Computed values

r2SCAN+rVV10 gives the etch step *ZnBr + HBr(g) → *ZnBr-Br + H (on 1 S), where Br is shared with Zn (HBr splitting its H-Br bond; once the site has reacted with 1 HBr) on zinc-blende-structure ZnS(110), clean (in-plane supercell area: 1.22 nm2) (remark: the saddle covers only a later part of the step) a Zn-Br distance at the transition state (a bond that the reaction forms) of 3.03 Å, a Br-H distance at the transition state (a bond that the reaction breaks) of 2.84 Å and a lower bound on the transition state's imaginary frequency of 76 cm-1.